According to HSE06+D3, As1 Bi3 Cl4 Te4 in Cm has an average distance from As to its 6 nearest neighbors of 2.892 Å and an average distance from Bi to its 6 nearest neighbors of 2.964 Å.